Task: estimate the r²SCAN-D4/SMD//B3LYP-D4 result for Si–O bond cleavage in Si(OSiH3)(OH)2-OSiH3 (a cluster model of SiO2) by H3PO4 in aqueous solution (A-type (associative) path, +1 explicit H2O, 1 M etchant) (remark: this method missed its lab check).
Answer: Gibbs free energy of the reactant complex relative to the separated reactants at 25 °C 10.0 kJ/mol, activation free energy from the separated reactants to the first transition state (Si–O bond formation) at 25 °C 43.5 kJ/mol, ΔG for forming the first intermediate, an adduct, from the separate reactants at 25 °C 35.4 kJ/mol, ΔG(separated reactants → TS2) at 25 °C (H transfer) 70.8 kJ/mol, relative free energy at 25 °C of the adduct formed as the second intermediate, with the sum of the isolated reactants set to zero 59.9 kJ/mol and relative Gibbs energy of TS3 (Si-O scission, 25 °C, separated reactants = 0) 61.8 kJ/mol

Q: What does r²SCAN give for tellurium on the antimony sublattice at the Sb-core 90° Shockley partial dislocation in cubic gallium(III) antimonide (F-43m, #216) (Burgers vector 1/6⟨112⟩, line along ⟨110⟩, glide plane (111), core structure: glide set, with the double-period reconstruction, one defect per 17.3 Å of line)?
A: The dNN(Te) at the dislocation core, q = -1 is 2.66 Å, the Löwdin charge on Te at the dislocation core in charge state -1 is 0.17 e, the core-centre distance of the minimum-energy site, charge -1 is 3.7 Å and the excess Voronoi cell volume in the defect-free core at its preferred segregation site (charge state -1) is -2.3 %.

Task: estimate the LC-ωPBE-D3(BJ)/SMD//B3LYP-D4 result for Si-Si bond cleavage in SiF3-SiH2PH2 by HF2⁻ in aqueous solution (P-doped Si cluster model) (with 3 extra explicit water molecules and 1 M etchant, via an associative route) (remark: this method missed its lab check).
Answer: free energy of activation ΔG_act (25 °C, max. rise from reactants or any prior minimum) 74.3 kJ/mol and lg(k/s⁻¹) per bond from Eyring theory at 25 °C and c(etchant) = 1 mol/L -0.2

Q: What does B2GP-PLYP-D3(BJ)//ωB97X-D3(BJ) give for the gas-phase dissociative ionization e⁻ + Pd(OH)(hfac) → Pd(hfac) + OH⁺ + 2 e⁻ (hfac: hexafluoroacetylacetonato) (remark: not checked against measurements)?
A: The 0 K thermochemical threshold energy is 15.23 eV.

Task: estimate the HSE06 result for the V_Ga-B_Ga complex in zinc-blende gallium(III) arsenide (charge -1, spin 1, about Cs symmetry, nucleus: As with 4 Ga at 2.45 to 2.48 Å, 4.07 Å from the atom with the most spin, mean of 2 alike) (remark: the isotropic part lacks core polarization; in a test radical the isotropic part was over 25% off the all-electron value).
Answer: ⁷⁵As isotropic hyperfine coupling constant a_iso 7.48 MHz and axial hyperfine interaction parameter b for ⁷⁵As (where A∥ = a + 2b) 8.13 MHz

Task: estimate the r²SCAN+rVV10 result for the band of the symmetric C-H stretch of CH3 bonded to Si (3 modes per cell) at the reacting site after the step SiMe3(NMe2) → SiMe3* + NMe2* on bare Cu(110) (1.1 nm² cell) (remark: the product may have lower forms).
Answer: d_avg of the bonds involved in the stretching mode 1.097 Å and bond-parallel Cartesian force constant k∥ between the two bonded atoms 29.4 eV/Å²

Task: estimate the r²SCAN+rVV10 result for a gain peak (mostly the bend of NH bonded to two Si; the lower in wavenumber of 2 such) in the infrared difference spectrum (after less before, reacting groups only, field normal to the surface, 20 cm-1 line width) of the step N-H* + SiHCl3 → N-SiHCl2* + HCl on β-Si3N4(0001) covered with NH2 (6.0 nm⁻²) and NH (6.0 nm⁻²) (supercell cross-section 1.5 nm²) (remark: not checked against measurements; the product may have lower forms).
Answer: height-matched single-line IR intensity gained per simulation cell 57 km/mol

Q: What does r²SCAN-D4//ωB97X-D3(BJ) give for the gas-phase ion-pair formation e⁻ + MnCp(C2H4)(CO)2 → Mn(C2H4)(CO)2⁺ + Cp⁻ + e⁻ (remark: not checked against measurements; the double hybrid and the other functionals disagree)?
A: The 0 K thermochemical threshold energy is 9.03 eV.